Task: estimate the r²SCAN result for the Mössbauer hyperfine parameters of 99Ru in Ni6RuPt (#123).
Answer: isomer shift at Ru nuclei with respect to a metallic Ru absorber -0.08 mm/s, ruthenium nuclear quadrupole coupling e²Qq 0.05 mm/s, main component V_zz of the EFG tensor at Ru 0.63 ×10²¹ V/m² and η_Q(Ru) 0.00